Computed values

Calculations on W substituting for Ru at the RuAl(110)/Ti-terminated TiN(111) coincidence interface (substituting on the most open Ru site, one solute atom per 1.64 nm², matched at 13:21 surface cells, rotated by 11.3°, TiN strained by 1.7% and -1.2%) with DFT-r2SCAN (remark: not checked against measurements; an idealized interface, with no sites tried inside the TiN) yield an energy of the segregated solute minus that of the solute on a substitutional site in bulk RuAl of 0.32 eV.
With DFT-r2SCAN, we obtain for Ti substituting for Al at the Σ7 (321)[-111] symmetric tilt grain boundary in CsCl-type RuAl (substituting on the most compressed Al site, one solute atom per 1.00 nm²) (remark: not checked against measurements) an energy of the segregated solute minus that of the solute on a substitutional site in bulk RuAl of 0.34 eV.